First-principles data

Compound, Space group, Theory, Shear modulus [GPa], Young's modulus [GPa]
scandium hafnium nitride (Sc₂HfN₃), "C2/m, no. 12", r²SCAN, 183, 435